At the r2SCAN meta-GGA level, rhombohedral Cu<sub>2</sub>Sb<sub>3</sub> (space group R-3c) (remark: doubtful: it includes the strain energy of another functional's geometry) shows a formation enthalpy of 0.10 eV atom⁻¹. At the MACE-MPA-0 (machine-learned potential) level, Sc8C2TeSeS2 (space group No. 12) shows a transverse sound velocity v<sub>t</sub> of the polycrystalline aggregate of 3.248 km s⁻¹ and a Debye temperature (elastic) of 389.0 K. According to r2SCAN meta-GGA, Nb-site Pt (Pt<sub>Nb</sub>) in A15 Nb<sub>3</sub>Si (space group Pm-3n) (on 1 of 24 sublattice sites) has a substitution energy E<sub>sub</sub> of -1.30 eV. At the r2SCAN meta-GGA level, the neutral Co self-interstitial (Co<sub>i</sub>) in tetragonal YbCoIn<sub>5</sub> (space group P4/mmm) (simulation box of 28 atoms) shows a displacement d<sub>max</sub> of the most displaced host atom of 0.064 Å. At the PET-MAD-S 1.6 (machine-learned potential) level, orthorhombic Zr<sub>3</sub>HfTi<sub>2</sub>Pd<sub>6</sub> (space group Cmmm) shows a mean atomic volume of 17.5 Å^3/atom. According to HSE06 hybrid DFT, the (001) surface of FeCo2 (space group C2/m) (11.9 Å film) has an electronic density of states near the Fermi level (within about 0.2 eV) of 0.344 states/eV per atom, a spin polarisation in the vicinity of the Fermi level of -35.81 % and a largest atomic spin magnetic moment of 3.191 μ_B. According to rVV10, Se-site Sb (Sb<sub>Se</sub>) (site 3 of 4) in orthorhombic Nb<sub>2</sub>WReSe<sub>8</sub> (space group Pmm2) (on 1 of 16 sublattice sites) has a lattice parameter a of 3.441 Å, a lattice constant b of 13.02 Å, a lattice parameter c of 5.924 Å, an average distance from the dopant site to its 3 nearest neighbors of 2.813 Å and a relative change in mean atomic volume of 1.150 %. According to HSE06+D3(BJ), a sheet of VSe2H (space group R3m) (5 layers) (remark: doubtful) has an ionisation energy of 5.59 eV.